DFT results

IrSnSe4 in P2/m
functional: HSE06+D3(BJ)
remark: without LO-TO splitting
highest zone-center phonon frequency: 244 cm-1

TiFeGa in I4mm
functional: PET-OMat-S (machine-learned potential)
shear modulus (Hill average): 43.85 GPa
Young's modulus (Hill average): 118.0 GPa
elastic constant C11: 144.2 GPa
elastic constant C12: 115.3 GPa
elastic constant C13: 112.1 GPa
elastic constant C33: 179.4 GPa

tetragonal Mo1 Pd1 Ta1 Ti1 in #99
functional: PBEsol
volume: 16 Å³/atom

Sn2TeSe6 in P-31m
functional: HSE12
computed band gap: 0.9 eV

monoclinic C$_2$H$_6$Mg in #14
functional: LDA
computed smallest direct gap: 2.419 eV

TaNiP in Pnma
functional: PBEsol
formation energy: -0.9 eV/atom

Al5Sb3Se3 in Pmm2, +0.8% uniaxial strain along [010]
functional: HSE06
lattice constant a: 4.160 Å
lattice constant b: 12.55 Å
lattice constant c: 6.013 Å
density: 3.898 g/cm³
mean distance to the nearest neighbour: 2.472 Å
shortest distance from Se to its first shell of neighbours: 2.323 Å

orthorhombic Fe4 Lu1 Zn8 in #42
functional: PBE
largest spin moment on one atom: 2.070 μB

orthorhombic Al1 Bi3 Ga3 N1 in #25
functional: PBEsol
formation energy: 0.1 eV/atom

In2B2PAs3 in Cm, +0.75% biaxial strain in the (010) plane
functional: r2SCAN
longest distance from In to its first shell of neighbours: 2.638 Å
strain normal to the (010) plane: -0.447 %

rhombohedral Co1 Ge1 Pt1 Si3 in #160
functional: HSE06
volume: 15 Å³/atom

Pu2Au2In in P4/mbm
functional: r2SCAN-L
remark: not the ground state
density of states within about 0.2 eV of the Fermi level: 1.622 states/eV per atom
spin polarisation near the Fermi level: 64.83 %
largest spin moment on one atom: 5.209 μB

orthorhombic C4 N1 Ti5 in #71
functional: LDA
computed band gap: 0.0 eV

Mn4Co3Ni in P4/mmm
functional: OFR2
remark: doubtful: it includes the strain energy of another functional's geometry
formation energy: -0.1 eV/atom

trigonal Cu2 O4 Sc1 Y1 in #164, -1.2% biaxial strain parallel to (0001)
functional: PBEsol
energy relative to the unstrained cell: 2.842 meV/atom
mean in-plane stress, positive in tension: -2.521 GPa

chalcopyrite ZnSnP2 in I-42d, +1% biaxial strain in the (110) plane
functional: r2SCAN
energy relative to the unstrained cell: 2.156 meV/atom
mean in-plane stress, positive in tension: 1.570 GPa

orthorhombic Pb2 S2 Se1 Zn1 in #36, -1% biaxial strain parallel to (001)
functional: r2SCAN
mean electron effective mass: 0.39 m_e

VFe4AlSi2 in R-3m, R-3m order with 50% unlike pairs
functional: vdW-DF2
density of states within about 0.4 eV of the Fermi level: 0.470 states/eV per atom

trigonal Hf1 Mn3 Zr2 in #164, ferromagnetic configuration
functional: LDA
net magnetic moment: 0.4 μB/atom

Sc2Ag in I4/mmm
functional: TPSS
formation energy: -0.1 eV/atom

Mg3Cd2Zn3O8 in Cm
functional: WC
computed smallest direct gap: 0.603 eV

trigonal Hg1 Te2 Zn1 in #156
functional: PBEsol
formation energy: -0.2 eV/atom

YAu2GaAl in P4/nmm, +0.8% biaxial strain in the (001) plane
functional: PET-MAD-S 1.6 (machine-learned potential)
energy relative to the unstrained cell: 0.803 meV/atom
mean in-plane stress, positive in tension: 0.837 GPa

tetragonal Cr1 Pt3 Si4 Y2 in #115
functional: PBEsol
formation energy: -1.0 eV/atom

TaNb2Si6 in I212121, I212121 order with 33% unlike pairs
functional: HSE06
computed band gap: 0.0 eV

Al4Se3S in P3m1
functional: GW (G0W0@PBE)
computed smallest direct gap: 3.332 eV

orthorhombic Al2 Co1 Cu2 Nb1 in #51, uniaxially strained by +2% along [010], zero transverse strain
functional: TM
density of states within about 0.4 eV of the Fermi level: 0.591 states/eV per atom

PtNb2S6 in C2/m, -1.2% biaxial strain in the (001) plane
functional: r2SCAN+D3(BJ)
longest distance from Nb to its first shell of neighbours: 2.612 Å
strain normal to the (001) plane: 0.318 %

Ge2 S3 Te1, ultrathin sheet
functional: HSE06
density of states within about 0.2 eV of the Fermi level: 0.171 states/eV per atom

cubic In2 Pd1 Rh1 in #225
functional: rVV10
remark: doubtful
density of states within about 0.4 eV of the Fermi level: 0.588 states/eV per atom

monoclinic C$_4$H$_9$N in #14, under +6.75% shear between [100] and [010]
functional: HSE06+D3
energy relative to the unstrained cell: 0.663 meV/atom
shear stress: 0.376 GPa

As2Te5 in C2/m
functional: rev-vdW-DF2
density of states within about 0.2 eV of the Fermi level: 0.136 states/eV per atom